A neutral Pt self-interstitial in Ba6IrPtAu2 (space group R3, No. 146) (30-atom supercell, referenced to the pure elements) was studied in HSE (remark: doubtful: it includes the strain energy of another functional's geometry), where its formation energy equals -1.21 eV.